Computed values

## LiCuS (space group P4/nmm)
r2SCAN, of the electrons alone, at long wavelengths results
optical index n: 2.565
Δn: 0.110